DFT results

[r2SCAN+DMFT at 600 K with a fixed double counting, paramagnetic] hexagonal CoNiGe (P63/mmc), double counting: fixed, kelvin: 600: band gap of the paramagnetic state from DMFT = 0.0 eV
[r2SCAN+DMFT at 600 K with a fixed double counting, paramagnetic] cubic Mo12Fe12C5 (F-43m), double counting: fixed, bands: r2scan, kelvin: 600: band gap of the paramagnetic state from DMFT = 0.0 eV, largest long-time local moment (z component, paramagnetic DMFT) = 0.84 Bohr magnetons, largest instantaneous local magnetic moment along one axis from DMFT = 2.03 Bohr magnetons